Calculated properties

Q: What does RPBE-D3//r2SCAN+rVV10 give for SnMe4 adsorbed on α-cristobalite SiO2(101) with 4.9 single silanols per nm² (non-dissociative adsorption, θ = 0.61 nm⁻²) (remark: the same calculation in r2SCAN+rVV10 missed its lab check)?
A: The binding energy to the surface (negative if bound) is -0.47 eV.

Q: What does rev-vdW-DF2//r2SCAN+rVV10 give for HNEt2 adsorbed on hydroxylated anatase TiO2(001), with 4.7 terminal OH per nm² (non-dissociative adsorption, θ = 0.78 nm⁻²) (remark: not checked against measurements; the real surface's reconstruction is left out; at best metastable, as a reacted form is lower in r2SCAN+rVV10)?
A: The binding energy to the surface (negative if bound) is -0.97 eV.

Q: What does RPBE-D3//r2SCAN+rVV10 give for O3 adsorbed on bare wurtzite ZnO(10-10) (coverage 0.75 per nm², intact) (remark: the gap nearly closes, so it's sensitive to the cell and method)?
A: The binding energy to the surface (negative if bound) is -0.84 eV.

Task: estimate the rev-vdW-DF2//r2SCAN+rVV10 result for HfCl4 on the AlN(10-10) surface, terminated by F on the outermost Al and H on the outermost N, one per atom (non-dissociative adsorption, θ = 1.08 nm⁻²) (remark: not checked against measurements).
Answer: binding energy to the surface (negative if bound) -1.07 eV

Q: What does r2SCAN+rVV10 give for EtCOOH adsorbed on amorphous HfO2 with 6.7 OH per nm² (coverage 0.84 per nm², intact) (remark: not checked against measurements; one small patch, and a learned potential made the glass)?
A: The binding energy to the surface (negative if bound) is -1.50 eV.

Q: What does RPBE-D3//r2SCAN+rVV10 give for adsorbed C2H4 on the Si0.5Ge0.5(100)-2×1 surface with singly Cl-terminated dimers (one Cl per dimer atom) (non-dissociative adsorption, θ = 0.82 nm⁻²) (remark: not checked against measurements; one random arrangement of the alloy; at best metastable, as a reacted form is lower in r2SCAN+rVV10)?
A: The binding energy to the surface (negative if bound) is -0.17 eV.

Task: estimate the RPA@PBEsol//r2SCAN+rVV10 result for InMe3 adsorbed on Si(111), with one H on each top Si atom (non-dissociative adsorption, θ = 0.87 nm⁻²) (remark: not checked against measurements).
Answer: binding energy to the surface (negative if bound) -0.31 eV

Q: What does RPBE//rev-vdW-DF2 give for the CH2NH/Rh(111) adsorption system (remark: the same calculation in rev-vdW-DF2 missed its lab check)?
A: The ΔE_ads (negative for stable adsorption) is -0.81 eV and the ΔE_form with CH4, NH3 and H2 gases as the energy reference is 1.65 eV.

Q: What does HSE06-D3//r2SCAN+rVV10 give for CH2F2/hydroxylated m-ZrO2(-111), bridging OH density 4.5 nm⁻² (non-dissociative adsorption, θ = 0.75 nm⁻²) (remark: not checked against measurements)?
A: The binding energy to the surface (negative if bound) is -0.55 eV.

Q: What does RPBE//rev-vdW-DF2 give for MoCp(CO)2(NO) adsorbed on Mo(110) precovered with 11.4 O per nm² (in-plane cell area 1.75 nm²) (remark: the same calculation in rev-vdW-DF2 missed its lab check on clean surfaces; the layer rearranges into a higher form than its reference, and a lower one may exist; the layer has a lower arrangement that the search missed)?
A: The ΔE_ads (negative for stable adsorption) is -0.09 eV.

Task: estimate the RPBE-D3//r2SCAN+rVV10 result for ZnCl2 on an a-InGaZnO4 surface with an OH density of 6.9 nm⁻² (non-dissociative adsorption, θ = 0.86 nm⁻²) (remark: not checked against measurements; one small patch, and a learned potential made the glass; the surface is metastable, as it has a lower form; a bond of the surface opens).
Answer: binding energy to the surface (negative if bound) -1.73 eV

Task: estimate the r2SCAN+rVV10 result for O3 adsorption on GaN(0001) covered by NH2 on 0.75 and NH3 on 0.25 of the top Ga atoms (non-dissociative adsorption, θ = 0.95 nm⁻²) (remark: not checked against measurements; the slab has an unscreened polarization field; at best metastable, as a reacted form is lower in r2SCAN+rVV10).
Answer: binding energy to the surface (negative if bound) -0.48 eV

Task: estimate the rev-vdW-DF2 result for H2 adsorbed on O-precovered Ru(10-15) with 11.8 O atoms per nm² (in-plane cell area 1.35 nm²) (remark: this method missed its lab check on clean surfaces; the search may have missed a lower arrangement of the layer).
Answer: ΔE_ads (negative for stable adsorption) -0.34 eV

Task: estimate the r2SCAN+rVV10 result for Ge(100)-(2×1) with one H on each dimer atom and adsorbed CO (non-dissociative adsorption, θ = 0.78 nm⁻²) (remark: not checked against measurements).
Answer: binding energy to the surface (negative if bound) -0.17 eV

Q: What does rev-vdW-DF2//r2SCAN+rVV10 give for atomic Cl adsorbed on 4H-SiC(000-1), with one H on each top C atom (adsorbate loading of 1.02 per nm²) (remark: not checked against measurements; the gap nearly closes, so it's sensitive to the cell and method)?
A: The binding energy to the surface (negative if bound) is -1.26 eV and the energy of adsorption from half an isolated Cl2 molecule is 0.16 eV.

Q: What does r2SCAN+rVV10 give for BCl2 on hydroxylated α-Al2O3(0001) with 15.3 bridging OH per nm² (non-dissociative adsorption, θ = 0.73 nm⁻²) (remark: not checked against measurements)?
A: The binding energy to the surface (negative if bound) is -1.73 eV.

Q: What does r2SCAN+rVV10 give for F2 adsorbed on a free monolayer of h-BN (coverage 0.74 per nm², intact) (remark: not checked against measurements; at best metastable, as a reacted form is lower in r2SCAN+rVV10)?
A: The binding energy to the surface (negative if bound) is -0.27 eV.

Q: What does vdW-DF2 give for AlMe2Cl adsorbed on bare Cu(110) (coverage 0.93 per nm², intact) (remark: the same calculation in r2SCAN+rVV10 missed its lab check; counts from the monomer, though the vapour can be largely dimers)?
A: The binding energy to the surface (negative if bound) is -0.74 eV.

Q: What does HSE06-D3//r2SCAN+rVV10 give for H2O adsorbate on the (010) face of fluorinated β-Ga2O3, 2.9 terminal F/nm² and 8.7 bridging F/nm² (non-dissociative adsorption, θ = 0.73 nm⁻²) (remark: not checked against measurements; the surface is metastable, as it has a lower form)?
A: The binding energy to the surface (negative if bound) is -1.58 eV.

Task: estimate the optB88-vdW//rev-vdW-DF2 result for C2H4 adsorption on Ru/Si-terminated CsCl-type RuSi(110) (remark: the same calculation in rev-vdW-DF2 missed its lab check).
Answer: ΔE_ads (negative for stable adsorption) -0.92 eV and formation energy referenced to gas-phase CH4 and H2 1.39 eV

Task: estimate the r2SCAN+rVV10//rev-vdW-DF2 result for CH3CCH adsorbed on Si-terminated MnP-type RhSi(011) (axes b < a < c) (remark: the same calculation in rev-vdW-DF2 missed its lab check).
Answer: ΔE_ads (negative for stable adsorption) -2.29 eV and formation energy referenced to gas-phase CH4 and H2 3.01 eV

Q: What does RPBE give for H2S/NiAl(110), clean surface (non-dissociative adsorption, θ = 1.08 nm⁻²) (remark: the same calculation in r2SCAN+rVV10 missed its lab check)?
A: The binding energy to the surface (negative if bound) is 0.02 eV.

Q: What does ωB97M-V//r2SCAN+rVV10 give for SiMe3(NMe2) adsorbed on bare bixbyite Y2O3(111) (non-dissociative adsorption, θ = 0.52 nm⁻²) (remark: not checked against measurements)?
A: The binding energy to the surface (negative if bound) is -1.44 eV.

Q: What does RPA@PBEsol//r2SCAN+rVV10 give for NH3 on hydroxylated bixbyite In2O3(111) with 3.4 bridging OH per nm² (non-dissociative adsorption, θ = 0.56 nm⁻²) (remark: not checked against measurements)?
A: The binding energy to the surface (negative if bound) is -0.96 eV.